LiTbCr2O8 (space group P-4n2)
functional: DFT-r2SCAN
calculated density: 3.78 g/cc
decomposition energy ΔE_d (compound minus competing phases): -4 meV per atom

Zr-Rh compound Zr₂Rh (space group I4/mcm)
functional: PBEsol with the coupling to phonons
Sommerfeld constant γ: 28.83 mJ/(mol K²)

cesium tungsten molybdenum oxide (Cs₆W₂MoO₁₂) (space group C2/m)
functional: DFT-r2SCAN
calculated energy gap: 5.13 eV

Rb3PdF5 (space group Pnma)
functional: r²SCAN+rVV10
magnetic moment: 0.00 μB per atom

o-ZrRuP
functional: r²SCAN, for the best-conducting or the mean polarisation
lowest plasmon energy (best-conducting or mean polarization): 21.28 eV

calcium bismuth telluride (CaBiTe₂) (space group P4/mmm)
functional: DFT-r2SCAN
formation energy from the elements: -0.97 eV/atom

hexagonal ReB₂
functional: linear response in PBEsol
electron-phonon interaction constant λ: 0.22

KAcPo₂ (space group P3̄m1)
functional: DFT-r2SCAN
high-frequency dielectric constant ε_∞ (r2SCAN): 5.93

calcium gallium aluminum oxide (Ca₄Ga₃Al₃O₁₃) (space group P4̄3n)
functional: r²SCAN, for one domain at 0 K
unsigned longitudinal piezoelectric modulus d in the c direction: 0.0 pC/N

calcium aluminum selenide (CaAl₂Se₄) (space group Fddd)
functional: DFT-r2SCAN
magnetic moment: 0.00 μB per atom

Pd2Si (space group P-62m), wavelength: 633, thickness: 10
functional: DFT-r2SCAN
chroma in the L*a*b* color space: 5
total solar absorptance of a smooth, flat surface: 46 %
visible light transmittance of a film 10 nm thick: 21 %
bandwidth of hyperbolic dispersion: 0.00 eV
absolute reflectance anisotropy between polarizations at 633 nm: 7 points

ilmenite AgSbO₃ (space group R3̄)
functional: DFT-HSE06
magnetic moment: 0.00 μB per atom

potassium beryllium zinc phosphide (K₂BeZnP₂) (space group Pmmn)
functional: DFT-HSE06
calculated smallest direct band-gap energy E_g,dir: 1.63 eV
calculated density: 2.61 g/cc
decomposition energy ΔE_d (compound minus competing phases): 29 meV per atom

Ca-Pb compound CaPb (space group Pm3̄m)
functional: DFT-r2SCAN
calculated density: 6.82 g/cc
decomposition energy ΔE_d (compound minus competing phases): 23 meV per atom
cohesive energy (E_coh): 3.09 eV/atom
density of states at the Fermi level: 0.46 per eV per atom

PbGe₂Br₃Cl₃ (space group P3)
functional: rev-vdW-DF2
magnetic moment: 0.00 μB per atom

potassium lead magnesium iodide (K₂PbMgI₆) (space group P312)
functional: r²SCAN+rVV10
calculated density: 4.27 g/cc
decomposition energy ΔE_d (compound minus competing phases): 52 meV per atom
cohesive energy (E_coh): 2.76 eV/atom

BiMgO(BO₃) (space group Pnma)
functional: DFT-HSE06
calculated smallest direct band-gap energy E_g,dir: 4.80 eV
bandgap calculated with spin–orbit coupling (SOC): 4.10 eV
calculated density: 6.41 g/cc
decomposition energy ΔE_d (compound minus competing phases): 46 meV per atom

thorium iridium silicide (ThIrSi) (space group P6̄m2)
functional: DFT-r2SCAN
magnetic moment: 0.00 μB per atom

sodium aluminum oxide (NaAlO₂) (space group Pna2₁)
functional: DD-r²SCANH
offset of the lowest direct gap above the band gap computed with DD-r²SCANH: 0.06 eV

NaY(TeO₃)₂ (space group P2₁/c)
functional: DFT-HSE06
calculated energy gap: 4.55 eV

Pb₃O₂(CO₃) (space group Cmc2₁)
functional: DFT-HSE06
calculated energy gap: 3.31 eV

Mg₂PBr (space group I4̄2d)
functional: r²SCAN+rVV10
formation energy from the elements: -0.97 eV/atom

LiVPO₄ (space group P4₁22)
functional: derived from harmonic phonons (r²SCAN+U, with PBEsol+U's Born charges)
r2SCAN+U lattice heat capacity per unit volume at 298 K in the harmonic approximation: 2.94 MJ/(m³·K)

Hg₃Zn₂(CN)₄Cl₂ (space group Cm)
functional: DFT-r2SCAN
calculated density: 3.78 g/cc
decomposition energy ΔE_d (compound minus competing phases): 307 meV per atom
cohesive energy (E_coh): 3.78 eV/atom

Ca(SCN)₂ (space group C2/m)
functional: DFT-r2SCAN
remark: without LO-TO splitting
maximum zone-center phonon frequency (no LO-TO splitting): 2089 cm-1

barium lead sulfide (BaPb₂S₃) (space group Imm2)
functional: r²SCAN+rVV10
magnetic moment: 0.00 μB per atom

spinel Si₃N₄
functional: DFT-r2SCAN
frequency of the most intense IR-active phonon from 770 to 1250 cm⁻¹: 812 cm-1
fraction of the full-spectrum IR intensity in the strongest line between 770 and 1250 cm⁻¹: 26 %
IR intensity of the strongest mode between 770 and 1250 cm⁻¹: 2754 km/mol per formula unit
integrated infrared intensity per unit volume over the 770–1250 cm⁻¹ region: 47.70 km/mol per Å³

NbSiSb (space group P4/nmm)
functional: DFT-r2SCAN
calculated density: 7.35 g/cc
decomposition energy ΔE_d (compound minus competing phases): -32 meV per atom
density of states at the Fermi level: 0.15 per eV per atom

Na₃PO₄ (space group Pmn2₁), compare: structure
functional: DFT-PBEsol
GGA-PBEsol atomic volume: 13.69 Å³/atom
energy of formation ΔE_f (GGA-PBEsol): -2.215 eV/atom
experiment: Na3PO4 (tetragonal, P-421c): formation enthalpy -1917 kJ/mol (298 K)

Ba₂NF (space group R3̄m)
functional: r²SCAN+rVV10
formation energy from the elements: -2.03 eV/atom

Na2SnS3 (space group C2/m)
functional: r²SCAN+rVV10
calculated smallest direct band-gap energy E_g,dir: 2.25 eV

NaLiNb2O6 (space group P-31c)
functional: DFT-r2SCAN
calculated density: 4.27 g/cc
decomposition energy ΔE_d (compound minus competing phases): 16 meV per atom
cohesive energy (E_coh): 6.01 eV/atom